RPBE predicts that the (110) surface plane of PtLa3Cl3 in I4_132, no. 214 (remark: on (110), C next to La, H to La and Pt) has a barrier to splitting gaseous CH4 in RPBE of 0.927 eV, a transition-state energy for splitting CH4 in RPBE of 0.93 eV and an energy of CH4's fragments side by side in RPBE of 0.10 eV. RPBE predicts that the (130) surface of Ti3SiO in Cmcm (remark: on (130), next to Ti) has a barrier to splitting gaseous CH4 in RPBE of 0.817 eV, a transition-state energy for splitting CH4 in RPBE of 0.82 eV and an energy of CH4's fragments side by side in RPBE of -0.01 eV. RPBE predicts that the (10-10) surface plane of Zn4Mg6Ac in P-6m2, no. 187 (remark: on the Ac side of (10−10), C next to Ac, H to Ac and Zn) has a barrier to splitting gaseous CH4 in RPBE of 1.21 eV and a transition-state energy for splitting CH4 in RPBE of 1.21 eV.